Q: What does r²SCAN+rVV10 give for CsPbP [P6_3mc]?
A: The shear modulus is 15 GPa and the Young's modulus is 38 GPa.

Q: What does r²SCAN+rVV10 give for NaCuAl2Te4 [Pc]?
A: The shear modulus is 13 GPa and the Young's modulus is 35 GPa.